Computed values

formula; symmetry; functional; result
monoclinic K₄AsH; No. 15; r2SCAN + SOC; "hole-band spin splitting 0.00 meV; spin-splitting parameter α of the valence band 0.00 eV Å; spin splitting ΔCB 0.00 meV; spin-splitting strength α in the conduction band 0.00 eV Å"
tetragonal Ba₂Rh₃PtSn₄; No. 115; r2SCAN; ρ × λ (worst axis) 63.4 ×10⁻¹⁶ Ω m²
tetragonal Sc₃TiGa₁₂; No. 123; r2SCAN; "lightness (L*) 85; a* (CIELAB colour) -2; CIE b* 1; CIELAB chroma 2"
orthorhombic CsEuZnTe₃; No. 63; r2SCAN+rVV10; "Vzz(Cs) 3.14 ×10²¹ V/m²; EFG asymmetry (Cs) 0.54; modulus of the cesium nuclear quadrupole coupling e²Qq/h 0.260 MHz; highest Cs NQR frequency 0.054 MHz; Vzz(Zn) -2.77 ×10²¹ V/m²; EFG asymmetry (Zn) 0.36"
rhombohedral Tl₄Tb₃TmS₈; No. 166; r2SCAN+rVV10; "me* (∥ ab) 1.2 m_e; me*[001] 0.70 m_e"
Dy2Sn2O7; Fd-3m; r2SCAN shifted to the HSE06 gap; "lowest photon energy with direct absorption coefficient α_dir ≥ 10 μm⁻¹ 5.75 eV; coefficient of direct absorption for 589 nm light 0.00 per μm; ideal solar cell efficiency for a 0.5 μm thick absorber with direct absorption only 0.0 %"
rhombohedral Sc₃Ag₂Al₇; No. 166; r2SCAN; "average Bader charge of Sc 1.44 e; average Bader charge of Ag -1.60 e; average Bader charge of Al -0.16 e"
CCl3F; Pbca; r2SCAN+rVV10; electron effective mass m* 3.50 m_e